First-principles data

Task: estimate the PBEsol result for Ta2NbMn3Co3Ga3 in Imm2, orthorhombic.
Answer: longitudinal sound speed in the polycrystalline material 5.909 km/s, S-wave velocity of the polycrystalline material 3.220 km/s and Debye temperature (elastic) 458.9 K

Q: What does EAM (force field) give for Zr2Co2Cu in Immm, orthorhombic (remark: without LO-TO splitting)?
A: The ω_max(Γ) is 316 1/cm.

Task: estimate the r2SCAN result for CsSr2F5 in I4/mmm.
Answer: wavenumber of the lowest-lying optical phonon at the Brillouin zone centre (negative if imaginary) -56.85 1/cm, average high-frequency dielectric constant 2.175, zero-frequency electronic refractive index (directional average) 1.475 and optical anisotropy Δn (ne − no) -0.022

Q: What does PBEsol give for CaZr2TeO8 in Cmmm, orthorhombic?
A: The calculated energy band gap is 2.12 eV.